Simulation summary

With LAK on r2SCAN geometries, we obtain for a Ga atom (bonded to 4 O; 2.69 Å from the defect) at interstitial H (charge -1; as a hydroxyl; nearest metals Ga at 2.4 Å, Ga at 2.7 Å, In at 2.8 Å, In at 3.0 Å and Ga at 3.1 Å) in non-crystalline In–Ga–Zn oxide with [In]:[Ga]:[Zn] = 1:4:1 (remark: such values missed their lab check; a learned potential made the glass; metals trap two of the electrons, and in HSE06 such forms are almost never as stable as charge +1) a quadrupole coupling C_Q of ⁷¹Ga of -17.7 MHz.
Calculations on the reaction Sr-O + HF → Sr-F + H-O of one molecule with one Sr-O bond in a-SrTiO3 (low-product bond of 2.54 Å, the attacked Sr in 7-fold O coordination, the leaving O linked to 1 Ti and 3 Sr at 100°, 104° and 146° to the bond) with r2SCAN+rVV10 (remark: this method missed its lab check on reaction energies; a learned potential made the glass; other bonds change too; the search is unsure in glasses with a metal; the molecule falls apart with no barrier; the attacked bond doesn't fully break) yield a free energy of reaction (each gas at 1 bar, 25 °C) of -1.66 eV, a free energy of reaction (each gas at 1 bar, 400 °C) of -1.09 eV and a free energy of reaction (each gas at 1 bar, 900 °C) of -0.36 eV.
Calculations on the etch reaction ZnF2(s) + 2 iPrOH(g) → Zn(OiPr)2(g) + 2 HF(g) of ZnF2 in its bulk form (P42/mnm) with HSE06-D3(BJ)//r2SCAN+rVV10 (remark: only r2SCAN+rVV10 has a lab check's verdict) yield an overall reaction energy per atom removed of 3.20 eV.
With r2SCAN on HSE06 geometries, we obtain for the point defect N_i in bixbyite indium oxide (charge +2, spin 1/2, about C1 symmetry, nucleus: In with 6 O at 2.09 to 2.27 Å, 2.6 Å from the atom with the most spin) (remark: the isotropic part lacks core polarization) an isotropic ¹¹⁵In hyperfine coupling a of 104 MHz and an axial ¹¹⁵In hyperfine coupling b (A∥ = a + 2b) of 3.24 MHz.